Calculated properties

| formula | space group | system | measured | theory | remark | result |
|---|---|---|---|---|---|---|
| Ge3SSeTe (11-20) surface | P3m1 | 9.9 Å slab | - | AM05 | - | electron affinity (EA) 4.03 eV |
| Na2S | Fm-3m | (110) surface, 20.3 Å film | - | DFT (PBEsol) | doubtful: it includes the strain energy of another functional's geometry | surface energy 0.42 J/m2 |
| NiSi (nickel monosilicide) | Pmmn | (010) face, 6.6 Å slab | NiSi (Pnma): work function = 4.7 eV | r2SCAN meta-GGA | - | WF 4.88 eV |
| ScAlO3 (scandium aluminate) | R3c | (11-20) face, 5.1 Å slab | - | DFT (PBE) | - | electron affinity (EA) 2.75 eV |